First-principles data

crystal, symmetry, case, measured, functional, ρ_ph(300 K) in the ab plane [μΩ-cm], "ρ_c (phonon-limited, 300 K) [μΩ-cm]", electron-phonon coupling constant λ, electron MFP at 300 K [nm]
tetragonal Ti4CN2, "I4/mmm, No. 139", -, -, DFT (r2SCAN), 38.46, 41.64, 0.663, 2.936
hexagonal ordered Ba0.5Ca0.5, "P63/mmc, No. 194", on the lattice of BaSr, -, DFT (r2SCAN), 61.40, 80.70, 0.338, 4.885
tetragonal AgIn2, "P4/mmm, No. 123", -, -, DFT (PBEsol), 9.726, 10.65, 0.452, 11.73
hexagonal YAu5, "P-62m, No. 189", -, -, DFT (r2SCAN), 37.78, 24.84, 0.853, 4.642
trigonal ordered HfTa0.5Nb0.5N2, "P3m1, No. 156", -, -, DFT (r2SCAN), 64.10, 63.98, 0.368, 5.207
tetragonal Zn2Pt5Cu, "I4/mmm, No. 139", -, -, DFT (r2SCAN), 11.07, 11.45, 0.343, 9.685
MgCo6P4, P-6m2, -, -, DFT (r2SCAN), 68.98, 54.85, 0.360, 3.226
hcp Zn, "P63/mmc, No. 194", started as Cmcm, "resistivity 5.9 μΩ cm (hexagonal, single crystal, in the basal plane, 298 K), resistivity 6.1 μΩ cm (hexagonal, single crystal, along c, 298 K), electron–phonon coupling constant 0.38 (by McMillan's formula, from Tc and Debye temperature, mu* = 0.1)", DFT (PBEsol), 5.292, 5.916, 0.409, 17.98